amorphous Ca0.6Hf0.4O1.4 on InAs; dielectric-dependent PBE0 (remark: a learned potential made the glass; this method failed its lab check); calculated gate dielectric bandgap 5.956 eV
BaSiN₂ (010)/FeP₂ (010) stack; r2SCAN+rVV10 with HSE06 band edges; band offset VBM(BaSiN₂) − VBM(FeP₂) 0.87 eV; band offset CBM(BaSiN₂) − CBM(FeP₂) 3.40 eV
cubic HfO₂ (110)/MgGeN₂ (010) stack; r2SCAN+rVV10 with HSE06 band edges; band offset VBM(HfO₂) − VBM(MgGeN₂) -1.28 eV; band offset CBM(HfO₂) − CBM(MgGeN₂) -0.02 eV
LuVO₄ (100)/tetragonal HfO₂ (101) stack; r2SCAN+rVV10; W_sep 1.42 J/m²; smallest cross-interface atomic separation 2.08 angstrom; interfacial dipole shift 0.59 eV
TaIr on O-terminated diamond (111); r²SCAN; interface energy E_int -3.25 J/m²
crystalline NbYC₂/ZrO₂ stack, with 7 O/nm² at the interface; r²SCAN (remark: a learned potential made the glass); metal work function after separation from the dielectric 4.051 eV
amorphous SiO2/largely crystalline HfO2 with an oxide layer of 75% Ca and 25% Ra; r²SCAN (remark: a learned potential made the glass); ΔVth -1.107 V; increase in stack thickness 2.487 angstrom; energy difference ΔE per cation relative to the parent oxide crystal -0.750 eV
Ru (0001)/BaF₂ (110) (fluorite type) interface; r2SCAN+rVV10 (remark: this method failed a lab check: a work of adhesion's change between two substrates); W_sep 0.49 J/m²; work of adhesion Wad (at most 2γ_metal) 0.49 J/m²; contact angle (CA) 148 deg
Ni on H-terminated diamond (100); r2SCAN with HSE06 band edges (remark: this method failed its lab check); n-type SBH 4.85 eV; p-type SBH 0.45 eV
As-doped Ti₅Si₃(10-11)/Si(001) interface (As on Si site), sheet concentration of 1.69×10¹⁴ atoms/cm²; r²SCAN (remark: another sort of site lies lower; the contact is strongly strained; an idealized interface; this method failed its lab check); energy on the substitutional site in the interior of Si relative to the main interface site 1.12 eV; ΔE (substituting for Si in Si atomic layer 7, with respect to the main interfacial site) 1.08 eV; relative energy (Si site in the 3rd Si atomic layer vs. main interface site) 0.76 eV; relative energy when substituting for Si in the first Si atomic layer (main interface site = 0) 0.56 eV; relative energy (Si site in the 2nd atomic layer of Ti₅Si₃ vs. main interface site) 0.60 eV; relative energy for Si-site substitution in the fourth Ti₅Si₃ atomic layer (main interface site = 0) 0.00 eV
β-Ga₂O₃–β-(AlₓIn₁₋ₓ)₂O₃ (x = 0.75) heterointerface grown on β-Ga₂O₃(010); a dielectric-dependent hybrid + SOC (remark: this method failed a lab check: barrier for holes); band offset VBM(β-Ga₂O₃) − VBM(β-Al₁.₅In₀.₅O₃) 0.225 eV
Pmc21 ScAlN2(010) [wurtzite (10-10)] on P-6m2 InSe(0001); r2SCAN+rVV10; W_sep 0.58 J/m²; smallest cross-interface atomic separation 3.09 angstrom; interfacial dipole shift -0.61 eV
CaSn0.75Ti0.25O3/KNbO3 on NaTaO3(001); a dielectric-dependent hybrid + SOC; band offset VBM(CaSn₀.₇₅Ti₀.₂₅O₃) − VBM(KNbO₃) -0.455 eV; calculated band gap of CaSn₀.₇₅Ti₀.₂₅O₃ 5.619 eV; calculated band gap of KNbO₃ 2.997 eV
TiTe on AlN (0001); r2SCAN with HSE06 band edges (remark: this method failed its lab check); n-type SBH 1.60 eV; p-type SBH 4.01 eV
Pd (111) contact to ML WSe₂; r2SCAN+rVV10; rigid work of separation 1.166 J/m²; out-of-plane spacing between the 2D layer and the electrode 2.441 angstrom; work function Φ of the contact 5.335 eV; E_vac(with sheet) − E_vac(without sheet) -0.746 eV
Os (0001)/ZrO₂ (210) (polar orthorhombic hafnia structure) interface; r2SCAN+rVV10; vertical distance across the interface 1.81 angstrom
CdTe (100)/InGaSb₂ (001) [zincblende (100)] stack, coincidence cell 4; HSE06 (remark: not checked against measurements); band offset VBM(CdTe) − VBM(InGaSb₂) -0.65 eV; band offset CBM(CdTe) − CBM(InGaSb₂) 0.54 eV
Nb₃Rh on GaAs (110); r2SCAN with HSE06 band edges (remark: this method failed its lab check); n-type SBH 0.51 eV; p-type SBH 0.72 eV
NiAs (10-10)/AgAlS₂ (101) stack; r2SCAN+rVV10 (remark: this method failed a lab check: work of separation); W_sep 0.83 J/m²
Co₂Si (101)/La₂Si₂O₇ (001) stack; r2SCAN+rVV10; smallest cross-interface atomic separation 1.87 angstrom; interfacial dipole shift 0.99 eV
Cmcm ZrSi2(010) on Fm-3m SrTe(100); r2SCAN+rVV10 with HSE06 band edges (remark: this method failed a lab check: a barrier's change between two metals on one substrate); n-type SBH 0.37 eV; p-type SBH 1.83 eV
β-AlIn0.25Ga0.75O3/β-Al0.75Ga1.25O3 on β-Al0.75Ga1.25O3(−201); a dielectric-dependent hybrid + SOC (remark: this method failed a lab check: barrier for holes); band offset VBM(β-AlIn₀.₂₅Ga₀.₇₅O₃) − VBM(β-Al₀.₇₅Ga₁.₂₅O₃) 0.121 eV
Pm-3m YPt3(111) on R-3m PtCoO2(0001); r2SCAN+rVV10; W_sep 5.08 J/m²; smallest cross-interface atomic separation 2.78 angstrom; contact potential difference -0.97 eV
PtTeSe/PdS₂ bilayer; HSE06 with r2SCAN's spin-orbit shift; calculated band gap of PdS₂ 2.214 eV; calculated band gap of PtTeSe 1.131 eV
Ta₂Ni on Ge (100); r²SCAN; interface energy E_int 0.65 J/m²
Zn on ZnTe(110); r²SCAN; interface energy E_int 0.67 J/m²
Ir3Hf on amorphous HfO2; r2SCAN with HSE06 band edges (remark: a learned potential made the glass; doubtful); p-type SBH 3.623 eV
MnF₂ (100)/LaScO₃ (001) stack; r2SCAN+rVV10 with HSE06 band edges; band offset VBM(MnF₂) − VBM(LaScO₃) 0.53 eV; band offset CBM(MnF₂) − CBM(LaScO₃) -0.49 eV
largely disordered RuY/ZrO₂ stack, with 7 O/nm² at the interface; r²SCAN (remark: a learned potential made the glass; this method failed its lab check); metal gate effective work function 3.468 eV
InP–ZnₓCd₁₋ₓSe (x = 0.1875) heterointerface grown on InP(110); HSE06 + SOC; band offset VBM(InP) − VBM(Zn₀.₁₈₇₅Cd₀.₈₁₂₅Se) 0.290 eV; calculated band gap of InP 1.384 eV; calculated band gap of Zn₀.₁₈₇₅Cd₀.₈₁₂₅Se 1.460 eV
B replacing Al, Ga or In at the interface of In₀.₅Al₀.₅P grown on (001) In₀.₅Ga₀.₅P, sheet concentration of 1.55×10¹⁴ atoms/cm²; r²SCAN; relative energy (In site in bulk-like In₀.₅Ga₀.₅P vs. main interface site) 0.06 eV; relative energy (Ga site in bulk-like In₀.₅Ga₀.₅P vs. main interface site) 0.01 eV; energy on the Ga site in the eighth atomic layer of In₀.₅Ga₀.₅P relative to the main interface site 0.01 eV; relative energy for In-site substitution in the fourth In₀.₅Ga₀.₅P atomic layer (main interface site = 0) 0.07 eV; relative energy for Ga-site substitution in the fourth In₀.₅Ga₀.₅P atomic layer (main interface site = 0) 0.00 eV; relative energy (Ga site in the 2nd atomic layer of In₀.₅Ga₀.₅P vs. main interface site) 0.02 eV
Cr₃Ga on InAs (110); r2SCAN with HSE06 band edges (remark: this method failed its lab check); n-type SBH -0.36 eV; p-type SBH 0.61 eV